Computed values

1. ordered Ta0.25Nb0.75C [Pmm2], +3.6% biaxial strain in the (100) plane: PET-MAD-S 1.6 (machine-learned potential) total energy per atom referenced to zero strain 49.59 meV/atom, mean biaxial stress (tension positive) 18.49 GPa
2. tetragonal BiOBr [P4/nmm], +0.75% uniaxial strain along [100]: optB88-vdW total energy per atom referenced to zero strain 0.227 meV/atom, σ (uniaxial, tension positive) 0.543 GPa
3. rutile TiO2, +0.75% biaxial strain in the (001) plane: SevenNet-l3i5 (machine-learned potential) total energy per atom referenced to zero strain 1.181 meV/atom, mean biaxial stress (tension positive) 2.334 GPa
4. EuGe2-type CaSi2, -2.25% biaxial strain in the (11-20) plane: MACE-MPA-0 (machine-learned potential) total energy per atom referenced to zero strain 8.087 meV/atom, mean biaxial stress (tension positive) -2.795 GPa